Within rev-vdW-DF2, Ba₂Mg₃Ag [R3̄m, #166] is found to have a ΔH_f of -0.15 eV per atom.
Within N12, ordered CdS₀.₈Se₀.₂ [Imm2, #44] (remark: doubtful: it includes the strain energy of another functional's geometry) is found to have a ΔH_f of -0.55 eV per atom.
In2Al5Sb4As3 [R3m] was studied in PBEsol, where its ΔH_f equals -0.18 eV per atom.
ordered AlSb₀.₆As₀.₄ [Cm, #8] was studied in MACE-MPA-0 (machine-learned potential), where its ΔH_f equals -0.27 eV per atom.
Within vdW-DF-C09, Sc₂ZrPd₃ [P4/mmm, #123] (remark: doubtful: it includes the strain energy of another functional's geometry) is found to have a ΔH_f of -0.82 eV per atom.
Within r²SCAN, Cd3Ge3S2Se2Te2 [Cm] is found to have a ΔH_f of -0.34 eV per atom.
Within MACE-MPA-0 (machine-learned potential), Nb₂S₅ [C2/m, #12] (remark: doubtful: it relaxed to a cell whose proportions differ from the given one's by over 8%) is found to have a ΔH_f of -0.59 eV per atom.
Within r²SCAN, Ti₄WCu₃ [P4/mmm, #123] is found to have a ΔH_f of -0.07 eV per atom.
Within WC, LuInNb₂O₈ [Cm, #8] (remark: doubtful: it includes the strain energy of another functional's geometry) is found to have a ΔH_f of -2.81 eV per atom.
TiPtSi [F-43m] was studied in PET-OMat-S+D3(BJ) (machine-learned potential), where its ΔH_f equals -0.94 eV per atom.
Li₂SrSiO₄ [I4̄2m, #121] was studied in optB88-vdW, where its ΔH_f equals -2.95 eV per atom.
Within LDA, Ba₂CuIn [Fm3̄m, #225] is found to have a ΔH_f of -0.09 eV per atom.
Within SCAN, Pb₂SnS₃ [Immm, #71] is found to have a ΔH_f of -0.55 eV per atom.
Within HSE06, Cr4AlInB4 [C2/m] is found to have a ΔH_f of 0.13 eV per atom.
Within HSE06, LaAuTe [P4/nmm] is found to have a ΔH_f of -1.28 eV per atom.
Within PET-OMat-S (machine-learned potential), ordered LiSrP₀.₅Sb₀.₅ [P6̄m2, #187] is found to have a ΔH_f of -0.93 eV per atom.
Ge2NiF6 [P-3] was studied in rVV10, where its ΔH_f equals -2.03 eV per atom.
Within OFR2, Sc₂NbB₆ [P6/mmm, #191] is found to have a ΔH_f of -0.93 eV per atom.
ordered Hf₀.₅Zr₀.₅Ag₅ [I4/mmm, #139] was studied in r2SCAN+rVV10, where its ΔH_f equals 0.02 eV per atom.
Within WC, BaSrAgBi [F4̄3m, #216] is found to have a ΔH_f of -0.65 eV per atom.
Sc6SnSiO2 [Fm-3m] was studied in r²SCAN, where its ΔH_f equals -1.60 eV per atom.
Within PBEsol, ordered Hf₀.₅Zr₀.₅B₂ [Immm, #71] is found to have a ΔH_f of -1.08 eV per atom.
Within HSE06, GaSb₃SeTe₅ [Pm, #6] (remark: doubtful: it includes the strain energy of another functional's geometry) is found to have a ΔH_f of -0.17 eV per atom.
ScZnGaAl [Pmmm, #47] was studied in LDA, where its ΔH_f equals -0.52 eV per atom.